{"formula": "cubic CoBaRbF₆", "sg": "#216", "case": "temperature: 300", "xc": "r2SCAN+U", "phonon thermal conductivity κph in the direction where it is highest, from the Boltzmann equation with r2SCAN+U at 300 K [W/m·K]": 1.82, "κl,avg (300 K, isotopically pure, BTE, r²SCAN+U) [W/m·K]": 1.82, "mode-averaged phonon linewidth normalized by frequency at 300 K in r2SCAN with a Hubbard U correction [%]": 3.4, "relative coherence contribution to the lattice thermal conductivity at 300 K (r2SCAN+U) [%]": 11, "four-phonon scattering fraction for heat-carrying modes at 300 K from the Boltzmann transport equation with r2SCAN+U [%]": 26, "Λ50 (r2SCAN+U phonon BTE, 300 K) [nm]": 11.0}
{"formula": "cubic MnF₄", "sg": "#212", "case": "temperature: 300", "xc": "r2SCAN+U", "remark": "without scattering by spins", "phonon thermal conductivity κph in the direction where it is highest, from the Boltzmann equation with r2SCAN+U at 300 K [W/m·K]": 1.37, "κl,avg (300 K, isotopically pure, BTE, r²SCAN+U) [W/m·K]": 1.37, "κph,a (300 K, r2SCAN+U BTE) [W/m·K]": 1.37, "r2SCAN+U phonon thermal conductivity in the b direction at 300 K from the Boltzmann transport equation [W/m·K]": 1.37, "κph ∥ c (300 K, BTE, r2SCAN with Hubbard U) [W/m·K]": 1.37}
{"formula": "O3-NaCoO2", "sg": "R-3m", "case": "temperature: 300", "xc": "r2SCAN+U", "phonon thermal conductivity κph in the direction where it is highest, from the Boltzmann equation with r2SCAN+U at 300 K [W/m·K]": 52.98, "lattice thermal conductivity κl along the lowest-conductivity direction, calculated with r²SCAN+U at 300 K [W/m·K]": 16.09, "ratio of the largest to the smallest principal lattice thermal conductivity at 300 K in r2SCAN with a Hubbard U correction": 3.3, "κl,avg (300 K, isotopically pure, BTE, r²SCAN+U) [W/m·K]": 40.71, "mode-averaged phonon linewidth normalized by frequency at 300 K in r2SCAN with a Hubbard U correction [%]": 0.8, "coherence fraction κC/κL at 300 K (r2SCAN+U, BTE) [%]": 0.0}
{"formula": "trigonal CoNi₂CsO₆", "sg": "#162", "case": "temperature: 300", "xc": "r2SCAN+U", "phonon thermal conductivity κph in the direction where it is highest, from the Boltzmann equation with r2SCAN+U at 300 K [W/m·K]": 68.22, "lattice thermal conductivity κl along the lowest-conductivity direction, calculated with r²SCAN+U at 300 K [W/m·K]": 1.60, "ratio of the largest to the smallest principal lattice thermal conductivity at 300 K in r2SCAN with a Hubbard U correction": 42.6, "κl,avg (300 K, isotopically pure, BTE, r²SCAN+U) [W/m·K]": 51.53, "mode-averaged phonon linewidth normalized by frequency at 300 K in r2SCAN with a Hubbard U correction [%]": 0.7, "four-phonon scattering fraction for heat-carrying modes at 300 K from the Boltzmann transport equation with r2SCAN+U [%]": 7}